Simulation summary

We ran HSE06 ΔSCF on r²SCAN+rVV10 geometries on a B atom (bonded to 3 Cl, and to N of the surface) of intact adsorbed BCl3 on pristine β-Si<sub>3</sub>N<sub>4</sub>(10-10) (surface coverage 0.76 nm⁻²) (remark: its lab check passed, but had no case like this; at best metastable, as a reacted form is lower; a bond of the surface opens; less sure, as electrons probably drifted into a level that the hole pulls down) and found that its core-level B 1s binding energy (from the vacuum level of the adsorbate-free surface, calibrated to one measured line) is 200.24 eV.
When a B atom (in B2H6; bonded to 3 H, and to O of the surface) of reacted B2H6 (rearranged) on bare (0001)-oriented slab of hexagonal La<sub>2</sub>O<sub>3</sub> (surface coverage 0.83 nm⁻²) is calculated with HSE06 ΔSCF on r²SCAN+rVV10 geometries (remark: its lab check passed, but had no case like this; other products may be lower; a little less sure, as it converged slowly), the core-level B 1s binding energy (from the vacuum level of the adsorbate-free surface, calibrated to one measured line) is 194.42 eV.
When an added B atom (bonded to 3 Si at 2.00 to 2.02 Å; 1.0 Å into the Si from the interface) at a Si dangling bond (backed by three Si, a model of the Pb1 centre) with B in place of the Si (charge -1; spin moment 1 μB; 1.0 Å into the Si from the interface) in a stack of SiO<sub>2</sub>-covered Si(001) is calculated with PBEsol ΔSCF on HSE06 geometries (remark: atoms' shifts narrowly missed their lab check; one small model of the interface; the mean of any spin-split line), the core-level B 1s binding energy (from the valence band maximum of Si, calibrated to one measured line) is 187.80 eV.